{"formula": "MnFe4B2P", "sg": "I4/mcm", "xc": "r²SCAN", "electrons per atom (filled shells, Mn 3d)": 5.8, "band centre from the Fermi level (filled shells, Mn 3d) [eV]": -2.76, "electrons per atom (filled shells, Fe 3d)": 6.8, "band centre from the Fermi level (filled shells, Fe 3d) [eV]": -2.93, "electrons per atom (filled shells, B 2p)": 2.8, "band centre from the Fermi level (filled shells, B 2p) [eV]": -5.02}
{"formula": "Sc4RuPt3", "sg": "P4/mmm", "xc": "r²SCAN", "colour CIELAB (L*)": 74, "colour CIELAB (a*)": 8, "colour CIELAB (b*)": 15, "colour CIELAB (C*)": 17}
{"formula": "indium manganite (MnInO3)", "sg": "P63/mmc", "xc": "r²SCAN+U shifted to the HSE06 gap", "refractive index at long wavelengths": 2.18, "electronic permittivity": 4.77, "refractive index at 589 nm": 2.42, "birefringence at long wavelengths": 0.151, "birefringence at 589 nm": 0.557, "onset of direct absorption at 1 per μm [eV]": 2.26}
{"formula": "ordered W0.5Mo0.5Se1.5S0.5", "sg": "P3m1", "xc": "r²SCAN+rVV10", "energy above hull [meV/atom]": 11, "cohesive energy [eV/atom]": 5.01, "density [g/cm³]": 7.60, "formation energy with spin-orbit coupling [eV/atom]": -0.736}
{"formula": "Ba2SrSbO6", "sg": "Fm-3m", "case": "121Sb Mössbauer parameters", "xc": "r²SCAN", "isomer shift against InSb (Sb) [mm/s]": 8.47, "quadrupole coupling (Sb) [mm/s]": 0.00}
{"formula": "V2Rh3Ir3", "sg": "Amm2", "xc": "r²SCAN", "mean Bader basin volume (V) [Å³]": 8.7, "mean Bader basin volume (Rh) [Å³]": 14.4, "mean Bader basin volume (Ir) [Å³]": 16.1}
{"formula": "Cu6Zn3As4S12", "sg": "P1", "xc": "r²SCAN", "mean Bader basin volume (Cu) [Å³]": 13.7, "mean Bader basin volume (Zn) [Å³]": 13.0, "mean Bader basin volume (As) [Å³]": 19.7, "mean Bader basin volume (S) [Å³]": 23.2}
{"formula": "AcIBr2", "sg": "Cmcm", "xc": "r²SCAN+rVV10", "mean electron mass [electron masses]": 0.60}
{"formula": "CaThP2", "sg": "R-3m", "xc": "r²SCAN+rVV10", "energy of formation [eV per atom]": -1.62}
{"formula": "SrCaRu2Si2", "sg": "P4mm", "xc": "r²SCAN", "calculated band gap [eV]": 0.00}
{"formula": "CuGa2", "sg": "I4/mcm", "xc": "r²SCAN", "states at the Fermi level per eV per atom of its element (Cu 3d)": 0.11, "states at the Fermi level per eV per atom of its element (Ga 4s)": 0.091, "states at the Fermi level per eV per atom of its element (Ga 4p)": 0.32}
{"formula": "Ni3Cu4Ge2", "sg": "P-62m", "xc": "r²SCAN", "states at the Fermi level per eV per atom of its element (Ni 3d)": 0.51, "states at the Fermi level per eV per atom of its element (Cu 3d)": 0.080, "states at the Fermi level per eV per atom of its element (Ge 4s)": 0.068, "states at the Fermi level per eV per atom of its element (Ge 4p)": 0.22}
{"formula": "silver nitrite (AgNO2)", "sg": "Imm2", "xc": "r²SCAN+SOC", "valence spin splitting [meV]": 4, "valence spin splitting coefficient α [eV Å]": 0.14, "conduction spin splitting [meV]": 4, "conduction spin splitting coefficient α [eV Å]": 0.06}
{"formula": "Ag6GaSn", "sg": "P4/mmm", "xc": "r²SCAN", "permittivity at 633 nm (ε1)": -19, "permittivity at 633 nm (ε2)": 5.4}
{"formula": "cubic perovskite BaRuO3", "sg": "Pm-3m", "xc": "r²SCAN", "unscreened plasma energy of free electrons [eV]": 4.24, "lowest plasmon [eV]": 1.63, "width of clear window above plasmon [eV]": 0.24, "sunlight absorbed by an opaque piece [%]": 57, "daylight through a 10 nm film [%]": 80, "mean interband ε2 from 800 to 2500 nm": 1.5}
{"formula": "Bi2MgInO6", "sg": "R3", "xc": "r²SCAN", "electrons per atom (filled shells, In 5p)": 0.7, "band centre from the valence band top (filled shells, In 5p) [eV]": -3.87, "electrons per atom (filled shells, O 2p)": 5.0, "band centre from the valence band top (filled shells, O 2p) [eV]": -2.78}
{"formula": "MoCoGa", "sg": "I4mm", "xc": "r²SCAN", "permittivity at 633 nm (ε1)": 5.1, "permittivity at 633 nm (ε2)": 31}
{"formula": "C27H24FeN2", "sg": "P1", "xc": "r²SCAN+rVV10", "nearest neighbours (H–C) [Å]": 1.08, "nearest neighbours (N–C) [Å]": 1.34, "nearest neighbours (C–C) [Å]": 1.37, "nearest neighbours (Fe–C) [Å]": 2.02}
{"formula": "YCo4Zn8", "sg": "I4/mmm", "xc": "r²SCAN", "mean Bader charge (Y) [e]": 1.71, "mean Bader charge (Co) [e]": -0.31, "mean Bader charge (Zn) [e]": -0.06}
{"formula": "BaPd2Ga2Al", "sg": "Cmcm", "xc": "r²SCAN", "energy of formation [eV per atom]": -0.72}
{"formula": "RbHTe", "sg": "Amm2", "xc": "r²SCAN+rVV10 shifted to the HSE06 gap", "calculated onset above band gap [eV]": 1.76, "onset of direct absorption at 10 per μm [eV]": 2.94, "direct absorption at 589 nm [per μm]": 0.47, "efficiency of an ideal solar cell 0.5 μm thick by direct absorption [%]": 5.8}
{"formula": "Ti2Rh3Sn", "sg": "P-3m1", "xc": "r²SCAN", "interband ε2 (3 eV)": 23, "interband ε2 (5 eV)": 11}
{"formula": "V4CrAl", "sg": "C2/m", "xc": "r²SCAN", "largest spin moment within a sphere [μB]": 2.05}
{"formula": "Sr3Pd4Sb4", "sg": "Immm", "xc": "r²SCAN+rVV10", "interband ε2 (0.5 eV)": 48, "interband ε2 (0.75 eV)": 22, "interband ε2 (1 eV)": 19, "interband ε2 (1.25 eV)": 11, "interband ε2 (1.5 eV)": 11, "interband ε2 (2 eV)": 8.1}